Simulation summary

Si(100)-(2×1)-H phase with all dimers doubly occupied as H–Si–Si–H, band of the symmetric C-H stretch of CH3 bonded to C (mixed with the antisymmetric C-H stretch of CH3 bonded to O; 2 modes per cell) at the reacting site after the step Si-H* + Hf(MeCp)2Me(OMe) → Si-Hf(MeCp)2(OMe)* + CH4, 1.2 nm² cell by DFT-PBEsol (remark: the product may have lower forms) → mean bond length ⟨r⟩ of the stretching bonds 1.104 angstrom
beta-Ga2O3 (space group C2/m), Li on Ga's site next to Ti on Ga's site, charge 0, spin 1/2, on the Ga site with 4 O at a mean 1.84 Å and the Ga site with 6 O at a mean 2.00 Å, about C1 symmetry, nucleus: Ga with 4 O at 1.82 to 1.89 Å, 1.89 Å from the atom with the most spin by DFT-HSE06 → ⁶⁹Ga quadrupole coupling constant -23.8 MHz, asymmetry parameter η 0.86, Voronoi spin population of the atom -0.006 electrons, s contribution to the site's PAW-sphere spin magnetisation -0.005 electrons, integrated p spin density inside the atomic PAW sphere -0.010 electrons, integrated d spin density inside the atomic PAW sphere 0.005 electrons